DFT results

* tBuOH adsorbed on bare Cu(111), not dissociated, surface concentration 1.14E14 cm-2: rev-vdW-DF2 shortest bond from adsorbate O to surface Cu 2.23 Å